When an ordered alloy formed by replacing 1 out of every 8 P atoms with As in InP [No. 216] (neutral In8P7As cell of symmetry F-43m, in shear on (111) along [11-2], other stresses relaxed) is calculated with RPBE, the true shear stress τ at γ = 21% is 3.40 GPa, the true shear stress τ at γ = 24.5% is 3.68 GPa, the true shear stress τ at γ = 28% is 3.91 GPa, the true shear stress τ at γ = 31.5% is 4.08 GPa, the true shear stress τ at γ = 35% is 4.20 GPa and the true shear stress τ at γ = 38.5% is 4.20 GPa.